orthorhombic NbTaLi2O6 [#38], (010) surface plane, 6.6 Å slab / DFT (LDA) (remark: doubtful: it includes the strain energy of another functional's geometry) / surface energy: 0.37 J/m²
Au [Fm-3m], (001) surface, 10.2 Å film / EAM (force field) / surface energy: 0.91 J/m²; vs experiment: Au (fcc, Fm-3m): mean surface energy = 1.4 J/m² (solid surface tension)
SiGeO4 [P-421m], (100) surface, 4.4 Å film / PBE+D3(BJ) (remark: doubtful: it includes the strain energy of another functional's geometry) / surface energy: 0.56 J/m²
LiNbO3-type magnesium metasilicate, (11-20) surface plane, 9.8 Å slab / MACE-MPA-0 (machine-learned potential) / surface energy: 0.89 J/m²
hcp Ag [P63/mmc], (10-10) surface, 12.4 Å film / SCC-DFTB (tight binding) / surface energy: 1.11 J/m²; vs experiment: Ag (Fm-3m): mean surface energy = 1.14 J/m²
hexagonal ThNa2F6 [#189], (10-10) surface plane, 20.7 Å slab / DFT-PBEsol / surface energy: 0.25 J/m²
orthorhombic Mo2W [#69], (001) surface plane, 13.3 Å slab / DFT-PBEsol / surface energy: 3.16 J/m²
orthorhombic AlGa2NP2 [#44], (100) surface plane, 7.3 Å slab / PET-MAD-S 1.6 (machine-learned potential) / surface energy: 0.91 J/m²